Calculated properties

At the transition-state theory on RPBE with PBEsol's prefactor level, a lone Al ad-atom on Rh(110) (remark: the same calculation in r2SCAN+rVV10 missed its lab check on barriers) shows a jump rate per path in the next-easiest direction after the easiest at 25 °C of 2.9e-10 s⁻¹, a jump rate per path in the next-easiest direction after the easiest at 100 °C of 8.3e-06 s⁻¹, a jump rate per path in the next-easiest direction after the easiest at 250 °C of 1.0 s⁻¹ and a jump rate per path in the next-easiest direction after the easiest at 400 °C of 670 s⁻¹.
At the transition-state theory on RPBE with rev-vdW-DF2's prefactor level, an isolated In adatom on the bare RuAl(110) surface (remark: the same calculation in r2SCAN+rVV10 missed its lab check on barriers) shows a jump rate per path in the next-easiest direction after the easiest at 25 °C of 1600 s⁻¹, a jump rate per path in the next-easiest direction after the easiest at 100 °C of 110000 s⁻¹, a jump rate per path in the next-easiest direction after the easiest at 250 °C of 1.4e+07 s⁻¹ and a jump rate per path in the next-easiest direction after the easiest at 400 °C of 2.1e+08 s⁻¹.